[DFT (r2SCAN)] Ge3(PO4)F3 [#1]: dE_g/dP = -127 meV/GPa, calculated volume deformation potential of the band gap a_V = 1.40 eV, calculated slope of the minimum direct gap vs. ln(V/V_0) = 1.52 eV, inverse volume compressibility = 11.0 GPa
[r2SCAN+rVV10] CdC10N2H8Br2 [#65]: dE_g/dP = -131 meV/GPa, calculated volume deformation potential of the band gap a_V = 2.24 eV, calculated slope of the minimum direct gap vs. ln(V/V_0) = 0.41 eV, inverse volume compressibility = 17.1 GPa
[r2SCAN+rVV10] CaSb2F12 [#2]: dE_g/dP = -2.0 meV/GPa, calculated volume deformation potential of the band gap a_V = 0.04 eV, calculated slope of the minimum direct gap vs. ln(V/V_0) = 0.08 eV, inverse volume compressibility = 18.9 GPa
[DFT (r2SCAN)] KV3O6(SeO3)2 [#173]: dE_g/dP = -29.6 meV/GPa, calculated volume deformation potential of the band gap a_V = 0.77 eV, calculated slope of the minimum direct gap vs. ln(V/V_0) = 0.86 eV, inverse volume compressibility = 25.9 GPa
[r2SCAN+rVV10] C5H6N3NaO7 [#11]: dE_g/dP = -27.6 meV/GPa, calculated volume deformation potential of the band gap a_V = 0.44 eV, calculated slope of the minimum direct gap vs. ln(V/V_0) = 0.51 eV, inverse volume compressibility = 16.1 GPa
[r2SCAN+rVV10] C11H12FIN4O3 [#1]: dE_g/dP = -124 meV/GPa, calculated volume deformation potential of the band gap a_V = 1.54 eV, calculated slope of the minimum direct gap vs. ln(V/V_0) = 1.38 eV, inverse volume compressibility = 12.4 GPa
[DFT (r2SCAN)] SrZrV2O8 (strontium zirconium vanadium oxide) [#164]: dE_g/dP = 10.3 meV/GPa, calculated volume deformation potential of the band gap a_V = -0.78 eV, calculated slope of the minimum direct gap vs. ln(V/V_0) = -0.78 eV, inverse volume compressibility = 75.1 GPa
[DFT (r2SCAN)] Y6MnGe2S14 [#143]: dE_g/dP = 14.4 meV/GPa, calculated volume deformation potential of the band gap a_V = -0.88 eV, logarithmic volume derivative of the magnetic moment = 0.00, inverse volume compressibility = 61.4 GPa